Simulation summary

CoZrP [F-43m] / DFT-r2SCAN (remark: doubtful) / electron effective mass m* 2.54 m_e
ScLiS2 [R-3m] / PBE+D3(BJ)-ATM / theoretical electronic band gap 1.39 eV